First-principles data

optB88-vdW//rev-vdW-DF2 gives the reaction Ti(N(CH3)2)4* → Ti(N(CH3)2)3* + N(CH3)2* on Si/Ti-terminated C54-TiSi2(131) (axes a < b < c) (remark: the same calculation in rev-vdW-DF2 missed its lab check; no saddle, as the path falls straight to the products) an energy of the proposed path's top above the adsorbed reactant of 0.03 eV and an energy of the proposed path's top relative to the gas-phase reactant of -2.87 eV.
rev-vdW-DF2 predicts that the dissociation step *SiH3N(CH3)2 → *N(CH3)2 + *SiH3 on the (111) facet of Mo (remark: this method missed its lab check; it probably has a faster way to split; no saddle was found on the path) has an energy of the proposed path's top above the adsorbed reactant of 0.26 eV and an energy of the proposed path's top relative to the gas-phase reactant of -2.02 eV.